DFT results

| formula | symmetry | method | result |
|---|---|---|---|
| RbAgAu6S4 | Cm, #8 | GGA-PBE | lattice constant a 17.22 Å; lattice parameter c 8.659 Å; density 7.452 g cm⁻³; ⟨dNN⟩ 2.455 Å; angle β between the conventional lattice vectors a and c 90.22 degrees; minimum first-shell distance around Ag 2.483 Å |
| CuInSn | I4mm | GGA-PBEsol | lattice constant a 3.145 Å; lattice parameter c 12.18 Å; density 8.190 g cm⁻³; ⟨dNN⟩ 2.820 Å |